Simulation summary

formula	system	theory	remark	thermodynamic charge-state transition energy (0/-2) measured from the valence band top of amorphous Si₃N₄ [eV]
near-interface As_Si defect on a Si DB site (three N neighbors) in the SiO₂/Si₃N₄ stack	a-Si₃N₄ side of interface 1, d = 2.0 Å	TASK	one site in one model; the defect moves or rebonds away from this site; the same calculation in HSE06 missed its lab check	3.39